crystal & system & theory & remark & log10 of the site-normalized net reaction rate in s⁻¹ at 150 °C, with competing channels neglected & log10 of the site-normalized net reaction rate in s⁻¹ at 250 °C, with competing channels neglected & log10 of the site-normalized net reaction rate in s⁻¹ at 350 °C, with competing channels neglected & log10 of the site-normalized net reaction rate in s⁻¹ at 450 °C, with competing channels neglected \\
\hline
hydroxylated m-ZrO$_{2}$($\bar{1}$11) surface (4.5 bridging OH/nm²) & reaction Hf(OtBu)4 → Hf(OtBu)3* + OtBu* (Hf(OtBu)4 = tetrakis(tert-butoxo)hafnium), cell footprint 1.33 nm², gas pressure set to 10 Pa & transition-state theory on optB88-vdW//r2SCAN+rVV10 & r2SCAN+rVV10 missed its lab check on sticking probabilities; a lower path may exist; crowded by its periodic images; includes a rearrangement of the surface; the product can fall back, so it assumes a further step that takes 1 s; the saddle may be that of another motion; with estimated vibrations & -6.0 & -4.7 & -4.2 & -6.1 \\